Calculated properties

C in Fd-3m, gold at a substitutional site, charge -1, spin 1, about C3v symmetry, nucleus: C with 4 C at 1.48 to 1.57 Å, 2.55 Å from the atom with the most spin, mean of 3 alike / HSE06 / principal ¹³C hyperfine value (smallest in size): 4.42 MHz / principal ¹³C hyperfine value (middle in size): 4.80 MHz / principal ¹³C hyperfine value (largest in size): 6.82 MHz / core-polarization part of the isotropic ¹³C hyperfine coupling: -0.32 MHz